Computed values

formula & space group & case & method & remark & result \\
\hline
CuAu & C2/m & - & r²SCAN & - & EFG V$_{zz}$ (Au) 6.15 ×10²¹ V/m²; electric field gradient asymmetry η at the gold nucleus 0.54 \\
Fe$_4$Co$_8$GaSi$_3$ & R$\bar{3}$m & - & r2SCAN+SOC & - & anisotropy constant K -0.011 MJ/m³; magnetic anisotropy energy (MAE) -0.0011 meV per magnetic atom \\
P$\bar{6}$m2 InSe(0001) grown on Pnnm Bi$_2$O$_2$S(021) & - & - & r2SCAN+rVV10 with HSE06 band edges & this method missed its lab check & CBM of InSe relative to Bi$_2$O$_2$S -0.42 eV \\
Na$_6$Ge$_2$S$_7$ & C2/c & hole carriers & r2SCAN+SOC & The holes are so heavy that they may hop rather than move in bands, which the calculation assumes & 300 K Seebeck coefficient when doped to 1e+21 carriers per cubic centimeter 132 uV/K \\